Calculated properties

crystal; symmetry; system; functional; lattice constant a [Å]; lattice constant c [Å]; mean distance from the doped site to its 4 nearest neighbours [Å]; change in volume per atom [%]
Mo6CaS8; R-3, no. 148; substitutional iodine impurity at the sulfur site (next to 1 Ca and 3 Mo), 12.5% I-doped; r2SCAN meta-GGA; 9.300; 11.82; 2.788; 5.110
TiSiC2; R3m, no. 160; substitutional hafnium impurity at the titanium site (site 2 of 2), on 1 of 8 sublattice sites; r2SCAN meta-GGA; 3.197; 32.16; 2.116; 1.315